First-principles data

When MnP-type NiSi (0 0 1) (space group Pnma) (thickness t = 8.3 Å) is calculated with RPBE (remark: doubtful: it includes the strain energy of another functional's geometry), the surface energy is 1.69 J/m². We ran r²SCAN+SOC on CuPt-ordered Ga2AsSb (space group R3m) (remark: doubtful) and found that its density of states within about 0.4 eV of the Fermi level is 0.021 states/eV per atom.